1. Pb2STe (P4/mmm): PBE (remark: doubtful: the gap is so narrow that the bands may be crossed or inverted) theoretical lowest direct bandgap 0.036 eV